First-principles data

Compound	Space group	System	Theory	Remark	Total energy with respect to the P63/mmc structure [meV/atom]
wurtzite HgTe	#186	-	optPBE-vdW	-	-127.1
NbS2	#205	-	r2SCAN meta-GGA	doubtful: it includes the strain energy of another functional's geometry	395.6
LiS	Fm-3m	-	DFT-LDA	doubtful: it includes the strain energy of another functional's geometry	380.0
TiO2	P6222	started as P3221	AM05	-	15.24
PdTe	#225	-	AM05	doubtful: it includes the strain energy of another functional's geometry	100.8
α-N	Pa-3	-	r2SCAN meta-GGA	doubtful: it includes the strain energy of another functional's geometry	-9.83